Calculations on Ca₄PCl₅ (C2/m, No. 12) (under uniaxial strain of +2% in the [100] direction, other dimensions fixed) with r²SCAN yield a mean nearest-neighbour (NN) spacing of 2.795 angstrom, a shortest Ca–X distance (X in the first shell) of 2.731 angstrom and a distance from Ca to its farthest first-shell neighbor of 2.929 angstrom.
With r²SCAN, we obtain for ZrSc₇Bi₄ (I4̄2m, No. 121) (in the ZrSc₇Sb₄ lattice) a mean nearest-neighbour (NN) spacing of 2.957 angstrom and an average distance from the Bi site to its 9 nearest neighbors of 3.030 angstrom.
Calculations on Sc₅Al₂N₇ (R3̄m, No. 166) (+1.5% biaxial strain parallel to (0001), zero out-of-plane strain) with r²SCAN yield a mean nearest-neighbour (NN) spacing of 2.197 angstrom, a shortest Al–X distance (X in the first shell) of 2.140 angstrom and a distance from Al to its farthest first-shell neighbor of 2.140 angstrom.
Calculations on Ag2HgCl2Br2 (C2) (+2.25% shear strain between [001] and [010]) with r²SCAN yield a mean nearest-neighbour (NN) spacing of 2.577 angstrom, a shortest Br–X distance (X in the first shell) of 2.609 angstrom and a distance from Br to its farthest first-shell neighbor of 2.749 angstrom.
Calculations on Zr₃NbAg₂ (P4/mmm, No. 123) (in the Zr₃NbPd₂ lattice) with GGA-PBEsol yield a mean nearest-neighbour (NN) spacing of 2.878 angstrom and an average distance from the Ag site to its 14 nearest neighbors of 3.089 angstrom.
Calculations on BaAu₂Sn₂ (I4/mmm, No. 139) (shear strain of +4.5% between the [110] and [001] directions) with r²SCAN yield a mean nearest-neighbour (NN) spacing of 2.959 angstrom, a shortest Sn–X distance (X in the first shell) of 2.803 angstrom and a distance from Sn to its farthest first-shell neighbor of 2.846 angstrom.
Calculations on HgInSbSe (R3m, No. 160) (in the HgInAsSe lattice) with r²SCAN yield a mean nearest-neighbour (NN) spacing of 2.613 angstrom and an average distance from the Sb site to its 4 nearest neighbors of 2.684 angstrom.
With r²SCAN, we obtain for HfTaCSb (P6₃mc, No. 186) (in the HfZrCSb lattice) a mean nearest-neighbour (NN) spacing of 2.449 angstrom and an average distance from the Ta site to its 3 nearest neighbors of 2.266 angstrom.
With r²SCAN, we obtain for ZrHfN₂ (Pmmn, No. 59) (in the ZrTiN₂ lattice) a mean nearest-neighbour (NN) spacing of 2.187 angstrom and an average distance from the Hf site to its 6 nearest neighbors of 2.193 angstrom.
Calculations on Rh₂ZnSi (P4/mmm, No. 123) (in the Rh₂ZnAl lattice) with r²SCAN yield a mean nearest-neighbour (NN) spacing of 2.546 angstrom and an average distance from the Si site to its 8 nearest neighbors of 2.511 angstrom.
Calculations on Hf₂Zr₂CN₃ (Pmm2, No. 25) (in the Hf₂Ti₂CN₃ lattice) with r²SCAN yield a mean nearest-neighbour (NN) spacing of 2.196 angstrom and an average distance from the Zr site to its 6 nearest neighbors of 2.222 angstrom.
Calculations on ScAlSi (I4/mmm, No. 139) (in the ScAlGe lattice) with r²SCAN yield a mean nearest-neighbour (NN) spacing of 2.727 angstrom and an average distance from the Si site to its 9 nearest neighbors of 2.765 angstrom.